formula, theory, remark, result
Al0.0625Ga0.9375N/In0.125Al0.875N on GaN(0001), HSE06 + SOC, this method failed a lab check: barrier for holes, hole barrier from the first layer into the second 0.423 eV
"KNbO3–Y0.5Bi0.5Sc0.75Lu0.25O3 heterointerface, coherently strained to (001)-oriented SrTiO3", a dielectric-dependent hybrid + SOC, -, hole barrier from the first layer into the second -1.146 eV; calculated first layer's gap 2.983 eV; calculated second layer's gap 4.165 eV
"KNbO3–AgTaO3 heterointerface, coherently strained to (001)-oriented AgTaO3", a dielectric-dependent hybrid + SOC, -, hole barrier from the first layer into the second -0.496 eV; calculated first layer's gap 2.962 eV; calculated second layer's gap 3.324 eV
"Y0.5Bi0.5Ga0.25Lu0.75O3–AgTa0.25Nb0.75O3 heterointerface, coherently strained to (001)-oriented Y0.5Bi0.5Ga0.25Lu0.75O3", a dielectric-dependent hybrid + SOC, -, hole barrier from the first layer into the second 0.087 eV; calculated first layer's gap 4.069 eV; calculated second layer's gap 2.321 eV